Q: What does r²SCAN+rVV10 give for the (11-20) surface of Ga3AsS3 (R3m)?
A: The γ_surf is 0.65 J/m^2.

Q: What does r2SCAN give for the (110) surface of Zn₂GeSiAs₄ (No. 17)?
A: The γ_surf is 0.73 J/m^2.

Task: estimate the r²SCAN+rVV10 result for the (101) surface of CaPbCu2SnTe4 (P1).
Answer: γ_surf 0.40 J/m^2

Task: estimate the r2SCAN result for the (101) surface of Mg2AsI6Br (P-1).
Answer: γ_surf 0.11 J/m^2

Q: What does r2SCAN give for the (101̄2) surface of Ta₅Nb₂ (No. 191)?
A: The γ_surf is 2.43 J/m^2.

Q: What does r²SCAN+rVV10 give for the (100) surface of SrZn₂Sb₂ (No. 62)?
A: The γ_surf is 0.61 J/m^2.

Q: What does r²SCAN+rVV10 give for the (100) surface of gamma-S (P2/c)?
A: The γ_surf is 0.14 J/m^2.

Q: What does r2SCAN give for the (051) surface of GaGe8As (Imm2) (remark: may be polar)?
A: The γ_surf is 1.06 J/m^2.

Task: estimate the r2SCAN result for the (131) surface of Zr₉S (No. 70).
Answer: γ_surf 1.56 J/m^2

Q: What does r2SCAN give for the (100) surface of BaSnP2S6 (P21)?
A: The γ_surf is 0.22 J/m^2.

Q: What does r2SCAN give for the (112) surface of Zr₄Si₇ (No. 115)?
A: The γ_surf is 1.66 J/m^2.

Task: estimate the r2SCAN result for the (112̄1) surface of MgSi₁₂C₁₂ (No. 156) (remark: may be polar).
Answer: γ_surf 3.07 J/m^2